Calculated properties

r²SCAN run on Mn3Co8Si5 (space group Pm-3m), dilute Os solute finished: Co-site substitutional solution enthalpy of Os = 0.11 eV, E_sol(Os_Co) at the solubility limit = 0.48 eV, change in supercell volume on replacing one cobalt atom with osmium = 5.5 Å^3